Computed values

hydroxylated (101) face of α-cristobalite SiO₂ with 4.9 OH nm⁻² present as single silanols, band of the antisymmetric deformation of CH3 bonded to N (8 modes per cell) at the reacting site after the step O-H* + HfCp(NMe2)3 → O-Hf(C5H5)(NMe2)2* + HNMe2, cell area 1.6 nm² | GGA-PBEsol (remark: not checked against measurements; the product may have lower forms; rough, from few k-points) | in-plane IR intensity per cell (x + y): 93 km/mol
clean Si(001)-(2×1) surface, band of the wag of SbH2 bonded to Si (one mode per cell) at the reacting site after the step SbH3(g) → SbH2* + H* (at the two atoms of one dimer (bare Si and bare Si)), cell area 2.4 nm² | GGA-PBEsol (remark: not checked against measurements; the product may have lower forms) | IR intensity per cell with the field normal to the surface: 6.1 km/mol